amorphous 58.7In$_{2}$O$_{3}$-41.3MgO (mol%)
functional: r2SCAN+rVV10
remark: a learned potential made the glass
density: 6.15 g/cm³

amorphous As31Si11Se31S27
functional: r2SCAN+rVV10
remark: a learned potential made the glass
density: 3.519 g/cm³
E-modulus: 15.024 GPa
average coordination number Z: 2.533
average nearest-neighbor bond length: 2.322 Å
formation energy: -0.214 eV/atom